Relaxed structures from a DFT study of perovskite CaTiO3 with 2 Sc for Ti and 1 O vacancy in 8 formula units; lowest arrangement found, stress-free

They can include metastable forms, forms that only their symmetry keeps from distorting, and reference structures, such as a clean host or a free molecule. Many lattices were held, and may come from another functional. Learned potentials proposed many of the starting structures, and made any amorphous part.

A crystal, started in the perovskite structure (8 Ca, 23 O, 2 Sc and 6 Ti atoms), relaxed in PBEsol with the lattice free:
39
Lattice="7.6501 0.0008 0.0279 0.0008 7.8061 -0.0051 0.0279 -0.0051 7.655" pbc="T T T"
O 1.641 5.69 0.006
O 6.024 5.48 0.213
O 2.205 0.086 1.523
O 7.461 2.192 1.567
O 3.828 5.571 1.673
Ti 5.682 1.73 1.944
Sc 1.954 2.079 1.854
Ti 1.986 5.905 1.904
Ti 5.829 6.004 1.979
O 4.047 2.599 2.132
O 7.613 6.498 2.137
O 5.203 7.751 2.077
O 1.599 4.132 2.319
O 5.75 5.107 3.605
O 6.099 1.795 3.797
Ca 3.623 4.081 3.818
O 1.716 1.715 3.856
Ca 7.601 3.578 3.88
O 2.241 6.285 3.854
Ca 0.165 0.054 4.013
Ca 3.704 0.263 3.967
O 3.867 2.274 5.378
O 1.597 3.977 5.389
O 0.106 6.284 5.622
O 5.391 7.721 5.57
Sc 5.827 5.691 5.676
Ti 1.945 5.784 5.697
Ti 5.806 1.803 5.816
Ti 2.053 1.943 5.782
O 6.15 3.678 5.894
O 0.051 1.57 6.023
O 3.818 5.473 5.992
O 2.304 0.092 6.055
O 2.171 2.542 7.549
Ca 0.2 3.819 7.475
Ca 4.075 3.827 7.611
Ca 3.938 7.492 7.601
Ca 0.365 7.648 7.599
O 5.346 1.673 7.661
